| crystal | space group | case | method | remark | result |
|---|---|---|---|---|---|
| rhombohedral RhMgBa<sub>2</sub> | R3m | - | r²SCAN+rVV10 | - | exfoliation energy 29.4 meV/Å²; exfoliation energy 134 meV/atom; layer states at Fermi level 0.67 per eV per atom; layer work function 2.71 eV; layer thickness between outermost nuclei 4.26 Å |
| tetragonal MoTa<sub>4</sub>C<sub>4</sub> | I4/m | - | r2SCAN | - | states at Fermi level with spin-orbit coupling 0.23 per eV per atom |
| sulvanite-type NbCu<sub>3</sub>S<sub>4</sub> | - | - | r2SCAN | - | formation energy -0.71 eV per atom |
| LiNbO3-type ZnTiO3 | R3c | neutral Ti vacancy, Ti-rich | r2SCAN | - | formation energy 13.52 eV |
| Bi(HSeO3)(SeO3) | Cmc21 | (100) surface, ending in 2 O over BiHSe2O2, from the bulk band edges | HSE06 | - | electron affinity 1.81 eV |
| Na4CdU3N8 | R-3m | Cd on Na's site, site 3a at 0 0 0 | r²SCAN with HSE06 band edges | - | transition level above valence band (+1/0) 1.42 eV; transition level below conduction band (+1/0) 0.85 eV |
| La2WO6 | Pmn21 | W vacancy | HSE06 | - | transition level above valence band (+1/-1) 1.59 eV; transition level below conduction band (+1/-1) 2.75 eV; transition level above valence band (-1/-2) 1.82 eV; transition level below conduction band (-1/-2) 2.51 eV; transition level above valence band (-2/-4) 2.31 eV; transition level below conduction band (-2/-4) 2.03 eV |
| half-Heusler VRuSb | F-43m | Sn on Sb's site | r²SCAN with HSE06 band edges | - | transition level above valence band (0/-1) 0.01 eV; transition level below conduction band (0/-1) 1.16 eV |
| Ti<sub>0.5</sub>Sc<sub>0.5</sub>Rh<sub>3</sub> | Pm-3m | configurationally random alloy | r2SCAN | - | formation energy -0.66 eV per atom |
| HfS<sub>1.481</sub>Te<sub>0.519</sub> | P-3m1 | configurationally random alloy | HSE06 | - | calculated band gap with spin-orbit coupling 0.84 eV; least direct gap at the points calculated 1.97 eV |
| tetragonal MnMg<sub>4</sub>Te<sub>4</sub>Se | I-4 | (132) surface, Mg-terminated, with Mg<sub>2</sub>MnTe<sub>4</sub>Se beneath, from the bulk band edges | HSE06 | - | ionization energy 6.29 eV |
| Ge4Se3S | Pmn21 | (110) surface, ending in GeS over GeSe, from the bulk band edges | HSE06 | - | ionization energy 4.88 eV |
| monoclinic PbTl<sub>2</sub>GeS<sub>4</sub> | P2<sub>1</sub>/c | (010) surface, Tl-terminated, with S, 2 S (out of GeS<sub>2</sub>), Ge (out of GeS<sub>2</sub>), TlPb, S, S, TlPb, Tl, S, GeS<sub>2</sub> and GeS<sub>2</sub> beneath | r²SCAN+rVV10 | - | tensile surface stress averaged over directions 0.2 N/m |
| orthorhombic Ti<sub>2</sub>Ag<sub>2</sub>P<sub>2</sub>S<sub>11</sub> | Pnma | (101) surface, terminated by 2 S, with AgS<sub>3</sub> beneath | r²SCAN+rVV10 | - | filled surface states above valence top 0.24 eV; tensile surface stress averaged over directions 0.3 N/m |
| cubic ordered Ga<sub>0.75</sub>Al<sub>0.25</sub>N | P-43m | (110) surface, Ga<sub>2</sub>N<sub>2</sub>-terminated, with GaAlN<sub>2</sub> beneath, from the bulk band edges | HSE06 | - | ionization energy 6.71 eV |
| Pb2Bi2Te5 | P-3m1 | (10-11) surface, ending in half a plane of Te over Te and Te | r²SCAN+rVV10 | - | outer atoms move out from slab middle (Te) -0.01 Å |
| Mg3In2Se6 | R3 | (11-20) surface, ending in Se (out of MgSe) over Mg2Se (out of Mg2Se2) and In2Se3, from the bulk band edges | r²SCAN+rVV10 | - | ionization energy 5.99 eV |
| half-Heusler ScNiBi | F-43m | Bi vacancy, in the growth that favours it most | r²SCAN with HSE06 band edges | - | formation energy with Fermi level at valence band top (charge +1) 3.63 eV; formation energy with Fermi level at valence band top (charge 0) 3.61 eV; formation energy with Fermi level at valence band top (charge -1) 3.71 eV |
| tetragonal In<sub>2</sub>CdGeAs<sub>4</sub> | I-42m | missing In atom (V<sub>In</sub>), in the growth regime where the defect forms most readily | r²SCAN+rVV10 with HSE06 band edges | further charges may be stable | formation energy with Fermi level in mid gap 2.08 eV |
| monoclinic ZnSr<sub>2</sub>SbP | P2<sub>1</sub>/m | substitutional La impurity at the Sr site (La<sub>Sr</sub>), reduced coordinates (0.23, 0.25, 0.97), position 2e | r²SCAN+rVV10 with HSE06 band edges | - | transition level above valence band (+1/0) 0.80 eV; transition level below conduction band (+1/0) 0.19 eV |
| orthorhombic C<sub>2</sub>H<sub>2</sub>AgClN<sub>2</sub>S<sub>2</sub> | P2<sub>1</sub>2<sub>1</sub>2<sub>1</sub> | (010) surface, terminated by H (out of NH), with Cl, S, AgC, N (out of NH) and C beneath, from the bulk band edges | HSE06 | - | ionization energy 6.24 eV |
| monoclinic ZnGaInO<sub>4</sub> | P2/m | Li–vacancy defect pair (Li<sub>Zn</sub>–V<sub>Ga</sub>), modeled as an ordered alloy | r2SCAN | the host may rearrange around Li_Zn–v_Ga(-1); Li_Zn–v_Ga can rearrange into a lower defect; the host may rearrange around v_Ga(0); v_Ga can rearrange into a lower defect | binding energy (positive if they attract) (Li_Zn(-1) + v_Ga(0) → Li_Zn–v_Ga(-1)) 0.46 eV |
| cubic Mg<sub>23</sub>Th<sub>6</sub> | Fm-3m | (111) surface, Mg-terminated, with 4 Mg beneath | r2SCAN | - | work function 3.57 eV |
| orthorhombic Pt<sub>3</sub>Si | Pnma | isolated Sb solute atom | r2SCAN | it replaces Si | heat of solution at saturation 0.73 eV; change of volume 9.7 Å³ per solute atom |